GaN (P63mc), slip by 1/3[-12-10] on (10-10), between atomic planes 1.82 Å apart, under 2% tensile biaxial strain in the plane; LDA on r2SCAN geometries (remark: not checked against measurements); unstable stacking energy, atoms relaxed laterally as well as along the fault normal: 2611 mJ/m²
gas-phase dissociation SiMe3(iBu) → SiMe2(iBu) + CH3; B2GP-PLYP-D3(BJ)//ωB97X-D3(BJ) (remark: not checked against measurements); bond dissociation energy at 0 K: 3.81 eV